Computed values

Rh(001) on Ca-ended CaSnO3(010) (orthorhombic perovskite structure) by r²SCAN+rVV10 → interfacial distance 2.23 Å
Si2N2O(010) covered by Zr(0001) by r²SCAN+rVV10 → interfacial distance 1.58 Å
Hf-terminated SrHfO3(101) covered by La(001) by r²SCAN+rVV10 → interfacial distance 1.84 Å
CuZn(110) on BaO-ended BaZrO3(001) (cubic perovskite structure) by r²SCAN+rVV10 → interfacial distance 2.89 Å